{"formula": "Nd4N2Cl3", "sg": "P-3m1", "xc": "r²SCAN, with a whole hole", "cross-section σ at the first nitrogen K-edge NEXAFS peak with a full 1s hole [Mb]": 2.137, "photon energy of the first N K-edge NEXAFS peak (FCH) [eV]": 398.31, "first inflection point of the N K-edge with a full core hole [eV]": 397.7, "position of the most intense feature in the nitrogen K-edge spectrum calculated with a full 1s hole [eV]": 398.3}